Q: What does r2SCAN give for LaPt in Cmcm?
A: The density of states within about 0.2 eV of the Fermi level is 0.727 states/eV per atom, the mean Fermi velocity is 5.462 10⁵ m/s, the Drude plasma energy (mean over directions) is 5.308 eV and the resistivity times mean free path, ρλ (mean over directions) is 11.17 10⁻¹⁶ Ω m².

Q: What does r2SCAN+SOC give for Ca3AuN in Pm-3m (-2.4% uniaxial strain along [001])?
A: The density of states within about 0.2 eV of the Fermi level is 0.397 states/eV per atom, the energy relative to the unstrained cell is 4.599 meV/atom and the uniaxial stress, positive in tension is -2.848 GPa.

Task: estimate the PBEsol result for AlPtCu4 in F-43m.
Answer: density of states within about 0.2 eV of the Fermi level 0.383 states/eV per atom, shear modulus (Hill average) 46.17 GPa, Young's modulus (Hill average) 127.5 GPa, elastic constant C11 227.3 GPa, elastic constant C12 152.3 GPa and elastic constant C44 53.06 GPa

Task: estimate the r2SCAN+SOC result for CaZr$_{2}$Pt$_{2}$ in I4/mmm.
Answer: density of states within about 0.2 eV of the Fermi level 0.462 states/eV per atom

Q: What does PBEsol give for Zr$_{2}$Cu$_{3}$In$_{2}$ in R$\bar{3}$m?
A: The density of states within about 0.2 eV of the Fermi level is 0.628 states/eV per atom, the shear modulus (Hill average) is 27.47 GPa, the Young's modulus (Hill average) is 75.80 GPa, the elastic constant C11 is 156.7 GPa, the elastic constant C12 is 95.72 GPa and the elastic constant C13 is 75.49 GPa.

Task: estimate the PBEsol result for SrZn$_{2}$As$_{2}$ in I4/mmm.
Answer: density of states within about 0.2 eV of the Fermi level 0.031 states/eV per atom

Q: What does HSE06 give for Zr2FeHg in P4/mmm (remark: doubtful: it relaxed to a cell whose proportions differ from the given one's by over 8%)?
A: The density of states within about 0.2 eV of the Fermi level is 0.456 states/eV per atom, the spin polarisation near the Fermi level is -1.15 % and the largest spin moment on one atom is 2.763 μB.

Task: estimate the LDA (VWN) result for Y$_{2}$AgSn in P4/mmm.
Answer: density of states within about 0.2 eV of the Fermi level 0.984 states/eV per atom and mean Fermi velocity 2.769 10⁵ m/s